Simulation summary

## a free-standing (100) film of 6 cation layers cut from non-polar orthorhombic (Pbcn) HfO2, indexed on a 4.9 × 5.7 × 5.2 Å cell, bare
one-shot HSE06 on r2SCAN+rVV10 orbitals and geometries results
remark: not checked against measurements; the k-mesh can miss a band edge
energy from the valence band maximum to the vacuum level (average of both surfaces): 8.46 eV
electron affinity referenced to the mean vacuum level of the two surfaces: 2.84 eV
calculated electronic band gap (counting any surface states): 5.62 eV

## free-standing Hf₀.₅Zr₀.₅O₂ slab (parent phase: monoclinic P21/c, orientation: (011), cation layers: 8), alternate-plane Hf/Zr ordering, 1×2 lateral supercell, bare surfaces
one-shot HSE06 on r2SCAN+rVV10 orbitals and geometries results
remark: this method missed its lab check; the k-mesh can miss a band edge
IE from the bulk valence band edge (two-face mean): 7.05 eV